Computed values

crystal  space group  system  functional  remark  result
VTcI6  No. 84  -  r²SCAN+rVV10  -  maximum atomic magnetic moment μ_max 2.35 μB; net magnetization 0.00 T; energy by which FM order is favored over the best competing order -151 meV per magnetic atom
ZrFe2Si2  I4/mmm  no spin  r2SCAN  -  volume 13.6 Å^3/atom
TlHgSbTe3  No. 166  -  r²SCAN+rVV10  -  magnetic moment 0.00 μB per atom
PdCrO4  Imma  -  r2SCAN  -  crystallographic density Dx 5.05 g cm⁻³; cohesive energy Ec 4.42 eV/atom
K2CoP2  Cmcm  -  r2SCAN  the magnetic order is undecided  maximum atomic magnetic moment μ_max 1.12 μB; net magnetization 0.10 T; magnitude of the spin polarization at the Fermi level 100 %; energy by which FM order is favored over the best competing order 0.0 meV per magnetic atom
RaSr2Br6  No. 164  -  r²SCAN+rVV10  -  enthalpy of formation -2.42 eV/atom
Rb4CuO4  No. 12  -  r2SCAN  -  maximum atomic magnetic moment μ_max 0.23 μB; net magnetization 0.06 T; energy by which FM order is favored over the best competing order 0.0 meV per magnetic atom
Lu2ZnMnO6  No. 14  -  r2SCAN  -  enthalpy of formation -2.90 eV/atom
TlCr3O8  No. 12  -  r2SCAN  -  maximum atomic magnetic moment μ_max 2.20 μB; net magnetization 0.00 T; energy by which FM order is favored over the best competing order -19 meV per magnetic atom
KAgO2  Cmcm  -  r2SCAN  -  crystallographic density Dx 3.97 g cm⁻³; energy above the convex hull of competing phases 6 meV atom⁻¹; cohesive energy Ec 3.13 eV/atom
BaIr2SnGe  P4/nmm  -  r2SCAN  -  shear modulus 39 GPa; Young's modulus E 99 GPa
Zr3TiO8  I-42m  -  HSE06  -  calculated minimum direct band gap 5.20 eV